hydrogen interstitial near the heterointerface of an amorphous Y$_2$O$_3$ film on amorphous SiO$_2$, z = 1.3 Å into a-SiO$_2$ (z = 0 at interface 1), nearest bonded atoms 1 O at q = +1 and 1 Si at q = -1; HISS (remark: one site in one model; one charge is only metastable; the same calculation in HSE06 missed its lab check); thermodynamic transition level ε(+1/0) relative to the valence band maximum of amorphous Y$_2$O$_3$: 6.07 eV